DFT results

According to r2SCAN, a Zn atom (bonded to 4 O; 3.29 Å from the defect) at an O vacancy holding one H (charge -1; as H on metal; the missing O was bonded to 1 In, 1 Ga and 1 Zn; nearest metals Ga at 1.8 Å, Zn at 2.1 Å, In at 2.6 Å, Zn at 2.7 Å and Zn at 3.3 Å) in a-InGaZnO4 (remark: such values missed their lab check; a learned potential made the glass; it may ionize in a larger cell; metals trap two of the electrons, and in HSE06 such forms are almost never as stable as charge +1; includes a lasting rearrangement of the glass) has a ⁶⁷Zn C_Q of 43.7 MHz and a η_Q of 0.73.